First-principles data

1. Li12Au4SO11 (Amm2), -0.75% uniaxial strain along [010]: PBEsol average volume per atom 11 Å³/atom
2. HgMgSeTe (R3m), uniaxial strain ∥ [1-100]: -4.5%, transverse dimensions constant: PBEsol lowest zone-center optical phonon frequency (negative if imaginary) 22.91 cm-1
3. In2Sc2SeTe5, two-dimensional structure: PBEsol (remark: doubtful) ionisation energy 5.5 eV
4. AlPt2 (P63/mmc): SevenNet-l3i5 (machine-learned potential) lowest zone-center optical phonon frequency (negative if imaginary) 51.17 cm-1